According to hybrid DFT (HSE06), SrCa(O₂)₂ (P4/mmm) has a calculated direct band gap of 4.78 eV.
At the hybrid DFT (HSE06) level, K₂TiTeO₆ (R3) shows a calculated direct band gap of 4.22 eV and a calculated band gap with SOC of 4.18 eV.
At the hybrid DFT (HSE06) level, Ba(N₃)₂ (P2₁/m) shows a calculated direct band gap of 5.10 eV and a calculated band gap with SOC of 5.10 eV.
According to hybrid DFT (HSE06), NaAlSe₂ (I4/mcm) has a calculated direct band gap of 3.50 eV, a calculated band gap with SOC of 3.21 eV, a ρ of 3.73 g cm⁻³ and an E_compound − E_competing phases of 28 meV/atom.